HISS + transition-state theory with r²SCAN prefactors predicts that H_i in low-density a-InGaZnO4 (ρ = 5.53 g/cm³) (168-atom sample no. 5) (remark: a learned potential made the glass; the activation energy is too high, to judge by measurements) has a log10 D (cm²/s) at 100 °C, q = +1 of -22.9, a log10 D (cm²/s) at 200 °C, q = +1 of -18.3 and a log10 D (cm²/s) at 300 °C, q = +1 of -15.4.